Computed values

compound; space group; system; functional; remark; result
CuTa; C2/m; uniaxial strain ε = -1.5% along [100]; DFT-PBEsol; -; "DOS within ~0.2 eV of E_F 0.749 states/eV per atom; energy relative to the unstrained structure 0.808 meV/atom; σ (uniaxial, tension positive) -1.285 GPa"
TiHfSi₄; Amm2; uniaxial strain ε = +1.5% along [100]; DFT-PBEsol; -; "DOS within ~0.2 eV of E_F 0.238 states/eV per atom; energy relative to the unstrained structure 2.438 meV/atom; σ (uniaxial, tension positive) 3.740 GPa"
Ag₂AuPd; Pmm2; (001) plane strained biaxially by -1%; DFT-PBE; doubtful: the k-mesh, or the interpolation on it, may be too coarse; "DOS within ~0.2 eV of E_F 0.303 states/eV per atom; Fermi velocity averaged over the Fermi surface 9.298 10⁵ m/s"
L12 Cu₃Pd; -; -4.5% biaxial strain in (001), no Poisson relaxation; DFT-PBEsol; -; "DOS within ~0.2 eV of E_F 0.341 states/eV per atom; Fermi velocity averaged over the Fermi surface 7.394 10⁵ m/s; energy relative to the unstrained structure 69.11 meV/atom; mean biaxial stress (tension positive) -22.35 GPa"
NaSbO₃ (sodium antimonate); Pm3̄m; -; PW91; doubtful; DOS within ~0.2 eV of E_F 0.023 states/eV per atom
Si2GeSn; P3m1; +2.4% biaxial strain in the (11-20) plane; DFT (r2SCAN); -; "DOS within ~0.2 eV of E_F 0.182 states/eV per atom; energy relative to the unstrained structure 11.02 meV/atom; mean biaxial stress (tension positive) 3.202 GPa"
Sn₂Cu₃Ag₃; Pm; +2% biaxial strain in (001), no Poisson relaxation; PBE+D3; -; DOS within ~0.2 eV of E_F 0.273 states/eV per atom
Fe₄LaCe; F4̄3m; -; r2SCAN+rVV10; doubtful; "DOS within ~0.2 eV of E_F 1.207 states/eV per atom; spin polarisation near the Fermi level -59.35 %; maximum site-projected spin moment 2.322 μB"
Sn (tin); P6₃/mmc; -; DFT (LDA); doubtful; DOS within ~0.2 eV of E_F 0.067 states/eV per atom
AgTa; P4/nmm; in the ZrAg lattice; LAK; -; "DOS within ~0.2 eV of E_F 0.749 states/eV per atom; Fermi velocity averaged over the Fermi surface 4.255 10⁵ m/s"
W₄ZrHf; F4̄3m; (001) plane strained biaxially by +1.5%; DFT (LDA); -; DOS within ~0.2 eV of E_F 0.450 states/eV per atom
Ru₉Re; P6̄m2; +1% biaxial strain in (0001), no Poisson relaxation; DFT (LDA); -; "DOS within ~0.2 eV of E_F 0.797 states/eV per atom; energy relative to the unstrained structure 6.043 meV/atom; mean biaxial stress (tension positive) 8.332 GPa"